Simulation summary

compound & symmetry & case & theory & remark & formation energy per atom [eV atom⁻¹] \\
\hline
chalcopyrite MgSiN$_{2}$ & - & - & r2SCAN & doubtful: it includes the strain energy of another functional's geometry & -1.38 \\
BiSbTe$_{3}$ & P2/m, monoclinic & freestanding sheet, 1-layer & r2SCAN+rVV10 & doubtful: it includes the strain energy of another functional's geometry & -0.14 \\
ordered Sn$_{0.3}$Ge$_{0.3}$Si$_{0.4}$ & R3m, rhombohedral & - & PBEsol & - & 0.10 \\
InBiMnTe$_{4}$ & R3m, rhombohedral & freestanding sheet, 1-layer & PBE+D3(BJ) & - & -0.14 \\
monoclinic As$_{2}$Se$_{3}$ & P2$_{1}$/c, monoclinic & freestanding sheet, 1-layer & r2SCAN+D3(BJ) & - & -0.03 \\
CdHgZnS3 & P3m1 & - & MACE-MPA-0 (machine-learned potential) & - & -0.50 \\
ordered Sn$_{0.5}$Ge$_{0.5}$Sb$_{2}$Te$_{3}$Se & - & freestanding sheet & PBE & doubtful: it includes the strain energy of another functional's geometry & -0.15 \\
Ga$_{2}$FeMnF$_{10}$ & C2/m, monoclinic & - & PBE & - & -2.37 \\
FeNiB2 & Pmn21 & - & MACE-MPA-0 (machine-learned potential) & doubtful: it relaxed to a cell whose proportions differ from the given one's by over 8% & -0.29 \\
ordered Hf$_{0.5}$Ti$_{0.5}$N & P4/mmm, tetragonal & - & PBE & doubtful: it includes the strain energy of another functional's geometry & -1.84 \\
GaCuCoAs & Pmn2$_{1}$, orthorhombic & - & PET-OMat-S (machine-learned potential) & - & -0.10 \\
ordered K$_{0.6}$Na$_{0.4}$Cl & Immm, orthorhombic & - & PET-OMat-S+D3(BJ) (machine-learned potential) & - & -2.15 \\
SnZrS$_{4}$ & P2/m, monoclinic & - & r2SCAN & doubtful: it includes the strain energy of another functional's geometry & -1.08 \\
ordered Al$_{0.5}$In$_{0.25}$Ga$_{0.25}$Sb & P$\bar{4}$2m, tetragonal & - & r2SCAN & - & -0.23 \\
ordered W$_{0.5}$Mo$_{0.5}$Te$_{2}$ & Cm, monoclinic & freestanding sheet, 1-layer & r2SCAN & doubtful: it includes the strain energy of another functional's geometry & -0.17 \\
Sn$_{2}$Au$_{7}$Rb$_{2}$Cs$_{2}$ & R3m, rhombohedral & - & PBEsol+D3(BJ) & doubtful: it includes the strain energy of another functional's geometry & -0.24 \\